First-principles data

Q: What does r2SCAN+rVV10 give for full-Heusler Ga2IrLi?
A: The formation energy from the elements is -0.53 eV/atom.

Q: What does HSE give for pre-perovskite TiPbO3?
A: The formation energy from the elements is -2.38 eV/atom.
Experimentally, TiPbO3 (tetragonal, P4mm) has a formation enthalpy of -1145.2 kJ/mol (298 K).

Q: What does r2SCANh give for RaSr7Cu16Si8Se32 (I222)?
A: The formation energy from the elements is -0.91 eV/atom.

Task: estimate the r²SCAN result for Al8Mn4Nd (I4/mmm).
Answer: formation energy from the elements -0.35 eV/atom

Q: What does HSE06+D3 give for LiGe2N3 (Cmc21)?
A: The formation energy from the elements is -0.49 eV/atom.

Q: What does GGA-PBEsol give for CuNbO3 (C2/m)?
A: The formation energy from the elements is -1.98 eV/atom.

Q: What does r²SCAN give for alpha-V2Zn2O7 (C2/c)?
A: The formation energy from the elements is -2.25 eV/atom.

Task: estimate the r²SCAN result for Ti3O (P-31c).
Answer: formation energy from the elements -1.52 eV/atom

Task: estimate the r2SCAN+rVV10 result for CuPrSrSe3 (Pnma).
Answer: formation energy from the elements -1.78 eV/atom

Q: What does r²SCAN give for BiSc2S (Pnma)?
A: The formation energy from the elements is -1.48 eV/atom.

Task: estimate the r²SCAN result for RhAgS2 (R3m).
Answer: formation energy from the elements -0.43 eV/atom

Q: What does HSE give for Cd3O2S (Cmc21)?
A: The formation energy from the elements is -0.92 eV/atom.

Q: What does r²SCAN give for Zn15Rh2La2 (R-3m)?
A: The formation energy from the elements is -0.36 eV/atom.

Task: estimate the r2SCAN+rVV10 result for Zr8C3N2 (C2/m).
Answer: formation energy from the elements -1.17 eV/atom

Task: estimate the r²SCAN result for Ta7LaO19 (P-6c2).
Answer: formation energy from the elements -3.21 eV/atom

Task: estimate the r²SCAN result for Pd3Sb (Pmma).
Answer: formation energy from the elements -0.39 eV/atom

Q: What does HSE give for SnMgCu2S4 (I-42m)?
A: The formation energy from the elements is -0.74 eV/atom.

Q: What does r²SCAN give for Ti5TaCo4 (P4/mmm)?
A: The formation energy from the elements is -0.31 eV/atom.

Task: estimate the r2SCAN+rVV10 result for Nb3S5 (P1).
Answer: formation energy from the elements -1.33 eV/atom

Q: What does r2SCAN+rVV10 give for Cu4Sn7S16 (R-3m)?
A: The formation energy from the elements is -0.48 eV/atom.

Q: What does r2SCAN+U give for V7RhSr16O32 (P4/mmm)?
A: The formation energy from the elements is -2.94 eV/atom.

Task: estimate the r2SCAN+rVV10 result for SiO2 (C2/m).
Answer: formation energy from the elements -3.01 eV/atom
Experiment gives SiO2 (phase not stated) a formation enthalpy of -908.3 kJ/mol, or -3.138 eV/atom (298 K).

Q: What does r2SCAN+U give for CaMgTi2O6 (R3)?
A: The formation energy from the elements is -3.32 eV/atom.

Task: estimate the r2SCAN+U result for Ni2SnO4 (Fd-3m).
Answer: formation energy from the elements -1.48 eV/atom

Task: estimate the r2SCAN+rVV10 result for Ta2Zn3O8 (C2/c).
Answer: formation energy from the elements -2.47 eV/atom

Q: What does r²SCAN give for Ga7InN8 (Cm)?
A: The formation energy from the elements is -0.55 eV/atom.

Task: estimate the r2SCAN+rVV10 result for WSb3C8N8H20F24 (P1).
Answer: formation energy from the elements -1.29 eV/atom

Q: What does r2SCAN+rVV10 give for Zn2TaN3 (Cmc21)?
A: The formation energy from the elements is -0.72 eV/atom.

Q: What does r2SCAN+rVV10 give for tetragonal ReCsO4 (I41/amd)?
A: The formation energy from the elements is -2.05 eV/atom.
In experiments on ReCsO4 (Pnma), the formation enthalpy is -1076 kJ/mol (298 K).

Q: What does r²SCAN give for InYS3 (P21/m)?
A: The formation energy from the elements is -1.54 eV/atom.

Task: estimate the HSE result for NiMg7O8 (P4/mmm).
Answer: formation energy from the elements -2.64 eV/atom

Q: What does r²SCAN give for Mn5Si3O12 (C2/c)?
A: The formation energy from the elements is -2.43 eV/atom.